Simulation summary

Q: What does r2SCAN give for ordered Zr0.25Ti0.75N (Pm-3m, cubic)?
A: The elastic constant C11 is 586 GPa, the elastic constant C12 is 130 GPa and the elastic constant C44 is 158 GPa.

Q: What does r2SCAN give for KSb(PO4)2 (R-3, rhombohedral)?
A: The elastic constant C11 is 115 GPa, the elastic constant C12 is 5.8 GPa, the elastic constant C13 is 12.6 GPa, the elastic constant C33 is 25.3 GPa, the elastic constant C44 is 22.3 GPa and the elastic constant C14 is 6.5 GPa.

Task: estimate the r2SCAN+U result for CoIn2SnO6 (R3, rhombohedral).
Answer: elastic constant C11 296 GPa, elastic constant C12 156 GPa, elastic constant C13 111 GPa, elastic constant C33 226 GPa, elastic constant C44 62.1 GPa and elastic constant C14 11.2 GPa

Q: What does r2SCAN+U give for ZnNiRhO4 (Imma)?
A: The elastic constant C44 is 75.9 GPa, the elastic constant C55 is 69.6 GPa and the elastic constant C66 is 43.2 GPa.

Task: estimate the r2SCAN result for Ni4CuZn3 (R-3m, rhombohedral) (remark: elastically unstable).
Answer: elastic constant C11 297 GPa, elastic constant C12 143 GPa, elastic constant C13 91.5 GPa, elastic constant C33 348 GPa, elastic constant C44 34.6 GPa and elastic constant C14 -67.6 GPa

Q: What does r2SCAN give for Zr4Ni2S (C2/m)?
A: The elastic constant C46 is 3.3 GPa.

Q: What does r2SCAN give for La2Rh3PtGa4 (P-4m2, tetragonal)?
A: The elastic constant C11 is 167 GPa, the elastic constant C12 is 99.7 GPa, the elastic constant C13 is 110 GPa, the elastic constant C33 is 174 GPa, the elastic constant C44 is 39.0 GPa and the elastic constant C66 is 28.6 GPa.

Q: What does r2SCAN give for ZnAl2SiO6 (C2/c, monoclinic)?
A: The elastic constant C44 is 13.1 GPa, the elastic constant C55 is 43.5 GPa, the elastic constant C66 is 50.5 GPa, the elastic constant C15 is -8.2 GPa, the elastic constant C25 is 3.7 GPa and the elastic constant C35 is -11.7 GPa.

Q: What does r2SCAN give for YMnCoC2 (I-4m2, tetragonal)?
A: The elastic constant C11 is 248 GPa, the elastic constant C12 is 119 GPa, the elastic constant C13 is 135 GPa, the elastic constant C33 is 201 GPa, the elastic constant C44 is 50.4 GPa and the elastic constant C66 is 153 GPa.

Q: What does r2SCAN give for Zr2N (P42/mnm, tetragonal)?
A: The elastic constant C11 is 228 GPa, the elastic constant C12 is 207 GPa, the elastic constant C13 is 102 GPa, the elastic constant C33 is 382 GPa, the elastic constant C44 is 127 GPa and the elastic constant C66 is 122 GPa.

Task: estimate the r2SCAN result for Ru3Rh5 (Pmm2, orthorhombic).
Answer: elastic constant C11 518 GPa, elastic constant C12 188 GPa, elastic constant C13 186 GPa, elastic constant C22 573 GPa, elastic constant C23 188 GPa and elastic constant C33 504 GPa

Q: What does r2SCAN give for Sc2ZrNiAu2Al3 (Amm2, orthorhombic)?
A: The elastic constant C44 is 52.9 GPa, the elastic constant C55 is 84.2 GPa and the elastic constant C66 is 86.4 GPa.

Task: estimate the r2SCAN result for Ta2Rh3Ir3 (Pmmm, orthorhombic).
Answer: elastic constant C11 518 GPa, elastic constant C12 209 GPa, elastic constant C13 230 GPa, elastic constant C22 517 GPa, elastic constant C23 220 GPa and elastic constant C33 512 GPa

Task: estimate the r2SCAN result for Ti8C3N2 (C2/m).
Answer: elastic constant C11 392 GPa, elastic constant C12 86.8 GPa, elastic constant C13 85.6 GPa, elastic constant C22 379 GPa, elastic constant C23 86.8 GPa and elastic constant C33 344 GPa

Q: What does r2SCAN+rVV10 give for Rb4CuAgAs2 (C2/m, monoclinic)?
A: The elastic constant C11 is 41.0 GPa, the elastic constant C12 is 11.9 GPa, the elastic constant C13 is 21.5 GPa, the elastic constant C22 is 47.6 GPa, the elastic constant C23 is 8.0 GPa and the elastic constant C33 is 32.7 GPa.

Task: estimate the r2SCAN+U result for MgTi8O16 (P1).
Answer: elastic constant C45 -24.8 GPa, elastic constant C46 -5.6 GPa and elastic constant C56 -4.0 GPa